Sn2PoS6 (P-31m, No. 162) / r²SCAN+rVV10 / 5s orbital population per Sn atom (occupied states): 1.2 / band center ε_5s − E_VBM of occupied Sn states: -7.91 eV / 5p orbital population per Sn atom (occupied states): 2.0 / 6p orbital population per Po atom (occupied states): 2.8 / 3p orbital population per S atom (occupied states): 4.6 / band center ε_3p − E_VBM of occupied S states: -2.26 eV
NaCu2CmF8 (I422, No. 97) / r²SCAN+U / Cu-site μ_spin magnitude (incl. SOC): 0.78 μB / magnitude of the Cm spin magnetic moment with spin-orbit coupling: 6.28 μB / total spin mag. moment incl. SO coupling: 4.84 μB per formula unit
La3PdAl3Ge2 (P-62m, No. 189) / r2SCAN / mean imaginary part of the interband dielectric function from 800 to 2500 nm: 22
YPd9Ga2 (P4/mmm) / r2SCAN / 4p orbital population per Ga atom (occupied states): 1.9 / occupied Ga 4p band centre relative to EF: -3.84 eV
C13H15ClN2O4 (P-1, No. 2) / r²SCAN+rVV10 / mean C Bader volume: 8.8 Å3 / mean H Bader volume: 6.1 Å3 / mean O Bader volume: 15.1 Å3 / mean N Bader volume: 11.9 Å3 / mean Cl Bader volume: 29.5 Å3
C18H12B2O4 (P21212, No. 18) / r²SCAN+rVV10 / 2p orbital population per C atom (occupied states): 2.8 / band center ε_2p − E_VBM of occupied C states: -4.67 eV / 1s orbital population per H atom (occupied states): 0.7 / band center ε_1s − E_VBM of occupied H states: -5.73 eV / 2p orbital population per B atom (occupied states): 1.3 / band center ε_2p − E_VBM of occupied B states: -5.43 eV
K2PtP2 (Cmcm, No. 63) / r²SCAN+rVV10 / EFG tensor eigenvalue Vzz for P: 4.07 ×10²¹ V/m² / EFG asymmetry parameter η at the P site: 0.48
DyAuSn (P63mc, No. 186) / r2SCAN / bare Drude plasma energy: 1.64 eV / minimum unscreened ħω_p over polarizations: 1.09 eV / lowest plasmon energy ħω_pl: 13.43 eV / solar absorptance of an opaque sample: 49 % / luminous transmittance T_lum for a 10 nm thin film: 14 % / width of the hyperbolic frequency range: 0.00 eV
TmPS (Pnma, No. 62) / r2SCAN / me*[100]: 0.11 mₑ / effective mass of electrons along the crystallographic b axis: 0.40 mₑ / electron effective mass along the c axis: 20 mₑ
HfTa2Mo3 (P4/mmm, No. 123) / r2SCAN / CIELAB lightness L*: 75 / a* value: 3 / b*: 3 / chroma (C*ab): 4
Zr3Sb (I-4, No. 82) / r2SCAN / second-order elastic constant C11: 177 GPa / second-order elastic constant C12: 92.2 GPa / second-order elastic constant C13: 64.8 GPa / second-order elastic constant C33: 194 GPa / second-order elastic constant C44: 51.9 GPa / second-order elastic constant C66: 51.7 GPa
Ca2CuZn3Ge4 (P-4m2, No. 115) / r2SCAN / abs(CQ) for Cu: 4.25 MHz / highest nuclear quadrupole resonance frequency of copper: 2.13 MHz